crystal & symmetry & system & theory & remark & binding energy (positive for attraction) [eV] \\
\hline
Mo & Im$\bar{3}$m & substitutional Ti-S pair (both on Mo sites), 4.30 Å pair in a 108-site cell, parent sites 4.46 Å apart, 2 host atoms common to both first shells & RPBE on rescaled r2SCAN geometries & the same calculation in r2SCAN missed its lab check on indium's pairs in Cu and Ag & -0.014 \\